Simulation summary

crystal  space group  functional  remark  formation energy per atom [eV/atom]  observed
Sr2HfRuO6  I4/m, No. 87  r2SCAN meta-GGA  -  -2.91  -
In$_{3}$GaTe$_{4}$  I422  PET-MAD-S 1.6 (machine-learned potential)  -  -0.33  -
LiAsO$_{3}$  R$\bar{3}$c  DFT-LDA  doubtful: it includes the strain energy of another functional's geometry  -1.58  -
cubic PbHfO$_{3}$  Pm$\bar{3}$m  DFT (PBE)  -  -2.57  -
α-Bi$_{2}$O$_{3}$  -  DFT (PBE)  doubtful: it includes the strain energy of another functional's geometry  -1.19  formation enthalpy = -573.9 kJ/mol
PbAl$_{2}$O$_{4}$  Ama2  MS2  doubtful: it includes the strain energy of another functional's geometry  -2.47  -
MgCdZn$_{2}$O$_{4}$  P1  TPSS  doubtful: it includes the strain energy of another functional's geometry  -1.59  -
MoO$_{3}$-II  -  DFT-LDA  doubtful: it includes the strain energy of another functional's geometry  -2.25  MoO3 (orthorhombic MoO3 type, Pnma): formation enthalpy = -180.3 kcal/mol (298 K)